{"compound": "TlScZr2O6", "space_group": "Amm2", "method": "PBE", "mean atomic volume [Å³/atom]": 20.4}
{"compound": "1T-tungsten(IV) sulfide", "space_group": "P-3m1, no. 164", "method": "PBE", "remark": "doubtful: it includes the strain energy of another functional's geometry", "energy difference ΔE with respect to the R3m phase [meV/atom]": 293.9}